Simulation summary

* rutile-type TiO<sub>2</sub> with 1 Be and 2 Sb substituted on the Ti sublattice per 16-formula-unit cell, most stable ordering identified (P1), optimized at zero stress, undistorted rutile axes labeled so that a ≤ b: PBEsol on r2SCAN+rVV10 geometries (remark: not checked against measurements; the rutile cell is partly reconstructed; the rutile cell can't hold a distortion that may lower it) mean Born effective charge of Be along a 2.33 e, mean Born effective charge of Be along b 1.67 e, mean Born effective charge of Be along c 2.33 e, mean Born effective charge of O along a -2.74 e, mean Born effective charge of O along b -2.74 e, mean Born effective charge of O along c -3.29 e